r²SCAN gives Rb₂Ni₂PuS₄ (space group C2/m, no. 12) a local magnetic moment on Ni of -1.08 Bohr magnetons and a local magnetic moment on Pu of 4.53 Bohr magnetons.
r²SCAN predicts that BaPu(BO₃)₂ (space group R3̄, no. 148) has a local magnetic moment on Pu of 3.61 Bohr magnetons.
r²SCAN gives TaFeNiIr (space group Pmmm, no. 47) a local magnetic moment on Ta of -0.34 Bohr magnetons, a local magnetic moment on Fe of 2.35 Bohr magnetons, a local magnetic moment on Ni of 0.05 Bohr magnetons and a local magnetic moment on Ir of 0.12 Bohr magnetons.
r²SCAN gives TlAg₂CuF₈ (space group I4̄, no. 82) a local magnetic moment on Cu of 0.75 Bohr magnetons.
r²SCAN predicts that FeCo5Al4 (space group P4/mmm) has a local magnetic moment on Fe of 3.04 Bohr magnetons.
r2SCAN+U gives LiTl₂NpCl₆ (space group P2₁/c, no. 14) a local magnetic moment on Np of 3.69 Bohr magnetons.
r²SCAN gives AmBS₃ (space group Pna2₁, no. 33) a local magnetic moment on Am of 5.96 Bohr magnetons.
r²SCAN gives CrNi₆Sn (space group P4/mmm, no. 123) a local magnetic moment on Cr of 2.36 Bohr magnetons.
r2SCAN+rVV10 gives C₂₈H₂₄CoN₁₈ (space group P1̄, no. 2) a local magnetic moment on Co of 2.59 Bohr magnetons.
r²SCAN predicts that Co₂GeS₄ (space group Fd3̄m, no. 227) has a local magnetic moment on Co of 0.94 Bohr magnetons, a local magnetic moment on Ge of 0.04 Bohr magnetons and a local magnetic moment on S of -0.03 Bohr magnetons.
r²SCAN predicts that Eu₂PtH₄ (space group I4/mmm, no. 139) has a local magnetic moment on Eu of 6.57 Bohr magnetons.
r²SCAN gives Zr3Co2Zn9 (space group Immm) a local magnetic moment on Co of 1.41 Bohr magnetons.
r2SCAN+rVV10 gives Na₂PuCdSb₂ (space group Pmc2₁, no. 26) a local magnetic moment on Pu of 5.41 Bohr magnetons.
r2SCAN+U predicts that ZnNiTi(PO4)3 (space group R3c) has a local magnetic moment on Ni of 1.35 Bohr magnetons.
r²SCAN predicts that Na₃InCr₂Se₆ (space group C2/m, no. 12) has a local magnetic moment on In of 0.03 Bohr magnetons and a local magnetic moment on Cr of 2.98 Bohr magnetons.
r²SCAN gives YScGa (space group Pnma) a local magnetic moment on Y of 0.25 Bohr magnetons, a local magnetic moment on Sc of 0.28 Bohr magnetons and a local magnetic moment on Ga of -0.06 Bohr magnetons.
r²SCAN predicts that La₄ScMg (space group P4/mmm, no. 123) has a local magnetic moment on Sc of 0.73 Bohr magnetons and a local magnetic moment on Mg of 0.11 Bohr magnetons.
r2SCAN+U+rVV10 predicts that CsCr(NH₃)₆(ClO₄)₂Cl₂ (space group R3̄, no. 148) has a local magnetic moment on Cr of 2.55 Bohr magnetons.
r2SCAN+rVV10 predicts that Rb₂Ni₂USe₄ (space group P1̄, no. 2) has a local magnetic moment on Ni of 0.95 Bohr magnetons and a local magnetic moment on U of -2.07 Bohr magnetons.
r2SCAN+rVV10 predicts that Cs5Ti2S6 (space group C2/c) has a local magnetic moment on Ti of 0.36 Bohr magnetons.
r2SCAN+U gives Ac₂NiNpO₈ (space group P1̄, no. 2) a local magnetic moment on Ni of 0.86 Bohr magnetons.
r²SCAN predicts that Rb₂NaCeF₈ (space group I4̄m2, no. 119) has a local magnetic moment on Ce of -0.04 Bohr magnetons and a local magnetic moment on F of 0.13 Bohr magnetons.
r²SCAN gives Fe₃PdPt₁₂ (space group P4/mmm, no. 123) a local magnetic moment on Pd of 0.11 Bohr magnetons.
r2SCAN+U gives YCrO₄ (yttrium chromate(V)) (space group P2₁/c, no. 14) a local magnetic moment on Cr of 0.78 Bohr magnetons.